Calculated properties

The (110) surface of BN (F-43m) (5.1 Å film) was studied in revTPSS, where its electron affinity equals 3.9 eV. Experiment gives BN (cubic, F-43m) an electron affinity of -0.3 eV. a PbSnSTe(11-20) slab (R3m) (film 4.3 angstroms in thickness) was studied in PBEsol, where its electron affinity equals 3.5 eV. a PbCdS2(10-10) slab (R-3m) (film 6.9 angstroms in thickness) was studied in PBE+D3(BJ), where its electron affinity equals 4.2 eV. Within HSEsol, an ordered Cd0.5Hg0.5S0.5Se0.5(11-20) slab (R3m) (film 8.5 angstroms in thickness) is found to have an electron affinity of 4.4 eV. Within PBEsol, an ordered Ga0.5Al0.5N(100) slab (Pmn2_1) (film 6.3 angstroms in thickness) is found to have an electron affinity of 3.6 eV. Within PBEsol, the (11-20) surface of In2GaP2Sb (P3m1) (6.4 Å film) is found to have an electron affinity of 4.5 eV. a B1 SrS(110) slab (film 12.8 angstroms in thickness) was studied in RPBE, where its electron affinity equals 1.8 eV. Within PBE, a BaHgO2(11-20) slab (R-3m) (film 6.3 angstroms in thickness) is found to have an electron affinity of 1.9 eV.